Computed values

Within r²SCAN, hexagonal La$_{5}$CrPb$_{3}$ (P$\bar{6}$2m, No. 189) is found to have a field gradient Vzz (Cr) of -1.81 ×10²¹ V/m², a field gradient's asymmetry (Cr) of 0.00, a quadrupole coupling size (Cr) of 6.57 MHz and a highest NQR line (Cr) of 3.29 MHz.